First-principles data

Within DFT (r2SCAN), S incorporated on the O sublattice (S_O) (site 2 of 2) in NaBaTa2O6 [C2/m] (substituted fraction x = 1/18) is found to have a unit cell dimension a of 7.985 Å, a unit-cell parameter b of 8.356 Å, a c of 4.023 Å, an average nearest-neighbor distance at the 2-coordinate dopant site of 2.320 Å and a relative change in volume per atom of 3.018 %.
Within r2SCAN+rVV10, a two-dimensional structure of Sn2HfSiO6 [R3] (layer count 2) (remark: doubtful) is found to have an electron affinity χ of 2.47 eV.
Within hybrid DFT (HSE06), the RbSbF3Br(010) surface [P-1] (thickness t = 6.8 Å) is found to have an ionization potential (IP) of 6.73 eV.
Mg incorporated on the La sublattice (Mg_La) in Ba2LaRuO6 [P-1] (substituted fraction x = 1/4) was studied in HISS (remark: not the ground state; doubtful: the cell isn't fully relaxed), where its computed largest energy gap near the Fermi level equals 1.724 eV, its computed highest occupied to lowest unoccupied eigenvalue gap equals 0.046 eV, its total magnetic moment per cell equals 11 μB and its largest on-site spin moment equals 1.919 μB.
Zn incorporated on the Ga sublattice (Zn_Ga) in Y3NiIn2Ga3 [P31m] (substituted fraction x = 1/9) was studied in DFT (LDA), where its mean density of states in a window of roughly ±0.4 eV centred on EF equals 0.419 states/eV per atom.
I incorporated on the Br sublattice (I_Br) in Cs2CuBrCl6 [I4/mmm] (substituted fraction x = 1/4) was studied in DFT (r2SCAN) (remark: doubtful), where its computed highest occupied to lowest unoccupied eigenvalue gap equals 0.352 eV.
Within HSE06+D3(BJ), Zr incorporated on the Ta sublattice (Zr_Ta) in 2H-TaSe2 (12.5% Zr doping) (remark: doubtful: the cells may differ in a second way, such as a distortion that only some of them made, so their differences needn't come from the stated change) is found to have a mean density of states in a window of roughly ±0.4 eV centred on EF of 0.379 states/eV per atom.
A neutral F vacancy in Rb2CrF6 [Fm-3m] (36-atom cell) was studied in optB88-vdW, where its mean density of states in a window of roughly ±0.4 eV centred on EF equals 0.457 states/eV per atom, its spin polarization around the Fermi energy equals 100 %, its total magnetic moment per cell equals 9 μB and its largest on-site spin moment equals 2.284 μB.
the LaCuO3(001) surface [P21/c] (thickness t = 12.5 Å) was studied in r2SCAN+D4, where its surface energy equals 1.01 J/m^2.
Within mBEEF, Au substituting for Al in Mn2CoAl [F-43m] (1 in 8) (remark: doubtful: it includes the strain energy of another functional's geometry) is found to have a substitution energy E_sub of 0.94 eV.
Hf5Ge3 [P63/mcm] was studied in rSCAN, where its mean density of states in a window of roughly ±0.4 eV centred on EF equals 0.462 states/eV per atom.
Within DFT-PBEsol, the Hf2Zn(100) surface [I4/mmm] (thickness t = 8.0 Å) is found to have a surface energy of 2.12 J/m^2.